DFT results

Ti8MnB18 [R-3m] by DFT (r2SCAN) => volume per atom 8.5 A^3/atom
AlLa2O4 [I4/mmm] by DFT (r2SCAN) => volume per atom 12.8 A^3/atom
Co3TiS5 [C2/m] by r²SCAN+rVV10 => volume per atom 15.0 A^3/atom
PtPdMg2 [I4/mmm] by DFT (r2SCAN) => volume per atom 15.5 A^3/atom